| Formula | Symmetry | System | Method | Remark | Result |
|---|---|---|---|---|---|
| polar orthorhombic (Pca21) HfO2 with Sr on 3.12% of the cation sites and Mo on 3.12% of the cation sites | - | stress-free, one quasi-random Hf30SrMoO64 cell | r2SCAN+rVV10 | - | mean Bader charge of Sr 1.59 e; mean Bader charge of Hf 2.73 e; mean Bader charge of Mo 2.85 e; mean Bader charge of O -1.35 e |
| monoclinic zirconium oxide | P21/c | complex of a carbon substitutional on oxygen and a lanthanum substitutional on zirconium, charge +3, on the O site with 3 Zr at 2.05 to 2.16 Å, atom: C with 2 O at 1.31 to 1.32 Å and 2 Zr at 2.47 to 2.62 Å, part of the defect | HSE06 ΔSCF on r2SCAN geometries | such values missed their lab check | core-level C 1s binding-energy shift (relative to interstitial C at charge +4) -3.35 eV |
| bare tetragonal SrTiO3(001), SrO-ended | - | ordered monolayer of the thiol C8H18S (R-SH → RS* + H*, R = octyl, H* on a surface anion), 3.3 molecules per nm², 1 per cell | BEEF-vdW on rev-vdW-DF2 geometries | this kind of calculation missed its lab check; such changes were mostly too negative | change in work function on coating (the step in the vacuum level, with no band bending) 2.53 eV |
| amorphous HfO2 with 6.7 F atoms/nm² | - | surface Hf atom (bonded to 3 O and 4 F, and to N of the adsorbate; 2.6 Å below the adsorbate-free surface's top heavy atom) beside intact adsorbed Hf(NMe2)4, coverage 0.84 per nm² | PBEsol ΔSCF on r2SCAN+rVV10 geometries | its lab check passed, but had no case like this; one small patch, and a learned potential made the glass; the surface is metastable, as it has a lower form; its calibration, in a metal, may not carry over; less sure for a transition metal in a compound | core-level Hf 4f7/2 binding energy (from the vacuum level of the adsorbate-free surface, calibrated to one measured line) 22.10 eV |
| gallium zinc oxide (amorphous, 1 Ga per 2 Zn) | - | Ga atom (neighbours O at 1.85, 1.87 and 1.88 Å; H at 1.64 Å; nearest metal Zn at 2.96 Å; 1.64 Å from the defect) at an O vacancy holding one H (charge +1; as H on metal; the missing O was bonded to 1 Ga and 3 Zn; nearest metals Ga at 1.8 Å, Zn at 2.0 Å, Zn at 2.3 Å, Zn at 3.1 Å and Ga at 3.4 Å) | LAK on r2SCAN geometries | such values missed their lab check; a learned potential made the glass; includes a lasting rearrangement of the glass; the sign means little, as η is near 1 | quadrupole coupling C_Q of ⁷¹Ga -9.6 MHz; field-gradient asymmetry η 0.97 |
| Si2H6* → SiH3SiH2* + H* on Si-terminated PtSi(011) (b < a < c) with 6.3 Cl nm⁻² preadsorbed | - | 1.58 nm² cell | RPBE//rev-vdW-DF2 | - | energy of the transition state relative to the gas-phase reactant 1.48 eV |
| a-ZrO2 on a-Al2O3 | - | O atom (bonded to 4 Zr at 2.11 to 2.36 Å; 2.2 Å from the defect's centre; 5.9 Å into the amorphous ZrO2 from the interface) at an O vacancy (charge +1; spin moment 1 μB; 5.6 Å into the amorphous ZrO2 from the interface) in a stack | r2SCAN ΔSCF on HSE06 geometries | atoms' shifts narrowly missed their lab check; one small model of the interface; the mean of any spin-split line; includes a wider rearrangement of the stack | core-level O 1s binding-energy shift (relative to the same atom without the defect) 0.11 eV |
| CaAu2 | Imma | - | r2SCAN | not checked against measurements | electron-phonon coupling constant λ 0.324; transport electron-phonon coupling constant λ_tr (along a) 0.313; transport electron-phonon coupling constant λ_tr (along b) 0.331; transport electron-phonon coupling constant λ_tr (along c) 0.314; logarithmic average phonon energy ω_log 6.39 meV |
| aluminium nitride | - | technetium substitutional on aluminum, charge +2, spin 1, about C3v symmetry, nucleus: N with 1 Tc at 1.94 Å and 3 Al at 1.96 Å, 1.94 Å from the atom with the most spin | HSE06 | - | isotropic ¹⁴N hyperfine coupling a -0.95 MHz; axial ¹⁴N hyperfine coupling b (A∥ = a + 2b) -1.87 MHz; quadrupole coupling eQVzz/h of ¹⁴N 1.50 MHz; field-gradient asymmetry η 0.00; net spin on the atom (in its Voronoi cell) 0.105 electrons; net p spin on the atom (in its PAW sphere) 0.055 electrons |
| tungsten mononitride | Pm-3m | V_W–Cl complex, Cl next to 3 W and 7 N, host N displaced off the lattice sites | PBEsol on rescaled r2SCAN geometries | not checked against measurements; the lowest interstitial has a host atom off its site, which may take a high barrier to reach; in the undisturbed crystal it would dissolve less, bind to vacancies much more strongly and perhaps move faster | binding energy of interstitial Cl to the vacancy (positive if they attract, without zero-point energy) 4.09 eV; binding energy of interstitial Cl to the vacancy (positive if they attract, with zero-point energy from r2SCAN) 4.10 eV |
| excess Ni atom in non-crystalline AlN | - | charge -1, Fermi level at mid-gap, mean over cells' lowest sites | HSE06 on r2SCAN geometries | not checked against measurements; a learned potential made the glass; charge or spin leaves the guest in some cells | solution energy (against a free Ni atom) -1.45 eV |
| bilayer of GaSe-type Ga2SSe (Se-Ga-Ga-S from the bottom) on GaSe in AbbA CaaC stacking | - | sites lettered from the bottom, anions in capitals, strained to a common lattice | optB86b-vdW | not checked against measurements; sensitive to the choice of valence shells | energy relative to AbbA BccB stacking -0.38 meV per unit cell; interlayer spacing between the facing atomic planes 3.232 Å |
| Te-site-doped ZnTe (F-43m) with 2.8×10²⁰ As atoms per cm³ (1.56% of that sublattice) | - | periodic array of neutral dopants, at the undoped r2SCAN+rVV10 lattice, no spin-orbit coupling | r2SCAN | not checked against measurements | shift of the valence band edge on doping (aligned at the host's cores) 0.048 eV; spectral weight kept by the valence band edge 95 %; share of the valence band edge on As 3.1 %; shift of the conduction band edge on doping (aligned at the host's cores) 0.009 eV; spectral weight kept by the conduction band edge 100 %; share of the conduction band edge on As 0.8 % |
| missing Si atom close to the Si3N4/Si(001) heterointerface | - | 3.8 Å into the Si from interface 1, at a site bonded to 4 Si, Fermi level at the VBM of Si, against Si | HISS | one site in one model; includes a wider rearrangement of the stack; not checked against measurements | formation energy (charge +2) 2.83 eV |
| excess Rh atom in non-crystalline Al2SiO5 | - | mean over cells' lowest sites | r2SCAN | not checked against measurements; a learned potential made the glass | transition level above valence band (+3/+2) 0.16 eV; transition level above valence band (+2/+1) 1.21 eV; transition level above valence band (+1/0) 2.48 eV; transition level above valence band (0/-1) 2.89 eV |
| a shorted capacitor of wurtzite Al0.86Sc0.14N (0001) between Co(0001) electrodes | - | 8 cation planes thick, ordered alloy with zigzag chains of the rarer cation, hcp Co strained to fit the film, abrupt single-domain model | PBEsol on r2SCAN+rVV10 geometries | not checked against measurements; an electrode reconstructed | out-of-plane electric field in the film (negative if it opposes the polarization) 1.2 MV/cm |
| a free-standing (110) film of 6 cation layers cut from tetragonal (P42/nmc) Hf0.5Zr0.5O2 | - | indexed on a 3.6 × 3.6 × 5.2 Å cell, Hf and Zr in alternate planes, with 2 HCl taken up on each face per 26 Å² cell | one-shot HSE06 on r2SCAN+rVV10 orbitals and geometries | not checked against measurements; the bare film is only metastable; it may have no barrier to the lower form; only metastable | energy change from the bare film (per HCl taken up, negative if favorable) -1.409 eV |
| gallium mononitride | - | complex of an indium substitutional on gallium and a vacancy on the gallium sublattice, charge 0, spin 3/2, about Cs symmetry, nucleus: Ga with 4 N at 1.93 to 1.94 Å, 1.94 Å from the atom with the most spin | HSE06 | the isotropic part lacks core polarization | principal ⁶⁹Ga hyperfine value (smallest in size) -30.0 MHz; principal ⁶⁹Ga hyperfine value (middle in size) -32.9 MHz; principal ⁶⁹Ga hyperfine value (largest in size) -33.7 MHz |
| the second transition state in the aqueous oxidation of the Si-Sb bond of SiF3-SbH2 (a cluster model of antimony-doped silicon) by peracetic acid | - | 3 further explicit waters, etchant at 1 mol/L, multistep oxidation; at this point: Si-O forms, Sb-O forms, Si-Sb breaks, O-O breaks and H transfer | B3LYP-D4/C-PCM | - | Si-Sb distance (bond to the leaving group) 2.691 Å; magnitude of the imaginary frequency 434 cm-1; Si-O distance (forming bond) 2.812 Å; angle between the forming bond and the bond to the leaving group 110 degrees |
| indium gallium oxide (amorphous, 3 In per 1 Ga) | - | In atom (with a share of the trapped electrons; neighbours O at 2.15, 2.15, 2.20, 2.28 and 2.33 Å; nearest metal In at 2.96 Å; 3.13 Å from the defect) at interstitial H (charge -1; as a hydroxyl; nearest metals Ga at 2.4 Å, In at 2.6 Å, In at 2.7 Å, In at 2.8 Å and In at 2.9 Å) | LAK on r2SCAN geometries | such values missed their lab check, which had only other elements; a learned potential made the glass; metals trap two of the electrons, and in HSE06 such forms are almost never as stable as charge +1; includes a lasting rearrangement of the glass | quadrupole coupling C_Q of ¹¹⁵In -131 MHz; field-gradient asymmetry η 0.14 |
| elementary step N2H4* → 2 NH2* on an Ir(111) slab with 1.2 EtCp/nm² precoverage | - | 1.61 nm² cell | harmonic transition-state theory on rev-vdW-DF2 | this method missed its lab check on clean surfaces' barriers; any barrier to entering the layer is left out | log10 of the reaction probability per collision from the gas (300 °C, if the layer doesn't block it) 0.0 |
| surface reaction Al(CH3)2(ads) + MoO2I2(ads) → Al(CH3)2I(ads) + MoO2I(ads) on Mo(111) | - | - | rev-vdW-DF2 | this method missed its lab check; a bond is so stretched that an adsorbate may be little more than its pieces; the barrier may be far too high, as the path may not begin at the reactant's lowest pose; the path's real top is probably higher; only an estimate, as no saddle converged | activation barrier from the separately adsorbed reactants 1.55 eV |
| Ge(111):H (1 H per topmost Ge) | - | ordered monolayer of the alkene C20H40 (Ge-H* + R-CH=CH2 → Ge-CH2CH2R*, R = octadecyl), 4.81 molecules per nm², 2 per cell | r2SCAN+rVV10 on rev-vdW-DF2 geometries | this kind of calculation missed its lab check; such changes were mostly too negative | change in work function on coating (the step in the vacuum level, with no band bending) -0.90 eV |
| 4H-carborundum | - | iron substitutional on silicon, on the hexagonal site of Si, net spin 3 μB at charge +1 and 4 μB at charge 0 | DD-r2SCAN | the spin is unsure; such values missed their lab check | emission width at 0 K (electron capture at charge +1) 0.37 eV |